Calculated properties

GaIn3LuN5 (No. 160) by SOGGA (remark: doubtful: the gap is so narrow that the bands may be inverted) => mean electron effective mass 0.06 electron masses
MgPdF6 (Fm-3m) by GGA-PBEsol => mean electron effective mass 1.09 electron masses
AlB2P2Sb (P3m1) by HISS => mean electron effective mass 0.33 electron masses
SnPbMgS3 (No. 156) by GLLB-SC => mean electron effective mass 0.33 electron masses
AuAg3C4N4S4 (No. 6) by HSE06 hybrid DFT => mean electron effective mass 0.66 electron masses
MgRb2SiS4 (No. 121) by GGA-PBEsol => mean electron effective mass 0.29 electron masses
HgCd2ZnS3Se (No. 6) by DFT-LDA => mean electron effective mass 0.05 electron masses
ZrNaRb2OF5 (No. 107) by r2SCAN meta-GGA (remark: doubtful) => mean electron effective mass 6.24 electron masses
Pb2Sn2SeTe3 (R3m) by HLE16 => mean electron effective mass 0.22 electron masses
CdSn2Pb2Te5 (No. 156) by r2SCAN meta-GGA (remark: doubtful) => mean electron effective mass 0.19 electron masses
In2Sb2TeSe5 (No. 6) by HSE06+D3(BJ) => mean electron effective mass 0.17 electron masses
KMg2InSe2S2 (Fmm2) by DFT-LDA => mean electron effective mass 0.20 electron masses
Zn3MgTeS2Se (No. 38) by DFT-LDA => mean electron effective mass 0.12 electron masses
ZrCdRbCsO4 (No. 82) by r2SCAN+D3(BJ) => mean electron effective mass 0.51 electron masses
AlGa3As2Sb2 (No. 25) by HSE06 hybrid DFT (remark: doubtful) => mean electron effective mass 0.14 electron masses
InNa5O4 (No. 10) by DFT-LDA => mean electron effective mass 0.26 electron masses
CdCaBa2C4O12 (No. 6) by r2SCAN meta-GGA (remark: doubtful) => mean electron effective mass 1.00 electron masses
lithium indium disulfide (LiInS2) (No. 156) by r2SCAN meta-GGA => mean electron effective mass 0.60 electron masses
NaYRuH6 (F-43m) by GGA-PBEsol => mean electron effective mass 0.62 electron masses
Y4SeS3Cl4 (Fmm2) by DFT-LDA => mean electron effective mass 0.72 electron masses
Sr4Se3S (No. 221) by r2SCAN meta-GGA => mean electron effective mass 0.40 electron masses
Mg2Cd3SeS4 (Cm) by SCAN+rVV10 => mean electron effective mass 0.20 electron masses
CaCs2Br2I2 (No. 139) by r2SCAN meta-GGA => mean electron effective mass 0.74 electron masses
Zn2SrCs2S4 (No. 12) by HLE17 => mean electron effective mass 0.39 electron masses
Ir4Sb3AsSe4 (No. 146) by GGA-PBEsol => mean electron effective mass 0.34 electron masses
VMnAl2 (F-43m) by GGA-PBEsol (remark: doubtful: the gap is so narrow that the bands may be inverted) => mean electron effective mass 0.84 electron masses
FrLuO2 (P63/mmc) by r2SCAN meta-GGA => mean electron effective mass 0.39 electron masses
ScLu2Li3Se6 (No. 162) by mBJ => mean electron effective mass 0.75 electron masses
Mg2CaPAs (No. 156) by DFT-LDA => mean electron effective mass 0.38 electron masses
Zn2SnSe4 (I-42m) by r2SCAN meta-GGA => mean electron effective mass 0.18 electron masses
ZnSc2GeO6 (No. 148) by HSE06 hybrid DFT => mean electron effective mass 0.53 electron masses
SbNS (P21/c) by HLE17 => mean electron effective mass 0.83 electron masses